Computed values

Calculations on YScInN3 (yttrium scandium indium nitride) (space group #156) with DFT-PBEsol yield a bulk modulus of 185 GPa.